Calculated properties

Compound, Symmetry, Case, Theory, Remark, Result
YVO₂Se₂, P4̄m2, -, LDA (VWN), -, electronic DOS in a window of about ±0.2 eV centered on the Fermi energy 0.933 states/eV per atom
La3Sn, Pm-3m, -, r2SCAN meta-GGA, -, electronic DOS in a window of about ±0.2 eV centered on the Fermi energy 1.376 states/eV per atom; average Fermi velocity 3.365 10⁵ m/s; G_Hill 23.68 GPa; Young's modulus E in the Hill approximation 60.24 GPa; elastic stiffness constant C11 67.79 GPa; elastic stiffness constant C12 32.19 GPa
Al3P2As, P3m1, -0.75% uniaxial strain along [0001], DFT (PBEsol), -, lowest optical phonon frequency at Γ (imaginary shown as negative) 73.54 cm^-1
ordered CuIn₀.₅Ga₀.₅O₂, P2/m, -, revTPSS, doubtful: it includes the strain energy of another functional's geometry, formation energy from the elements -1.1 eV atom⁻¹
sodium tetrabromogallate, Cmcm, -, PBE0, -, calculated smallest direct gap 5.461 eV
ordered FeSn₀.₅Si₀.₅, P6̄m2, -, DFT (PBE), -, calculated energy gap 0.0 eV
ordered Sn₀.₂₅Ge₀.₅Si₀.₂₅O₂, Pmmm, -, rigid-ion Morse (force field), without LO-TO splitting, top zone-centre optical mode 972 cm^-1
K₂Mn₆O₇, P4₂/mnm, -, PBE+U, -, cell length a 11.20 Å; c-axis length 3.555 Å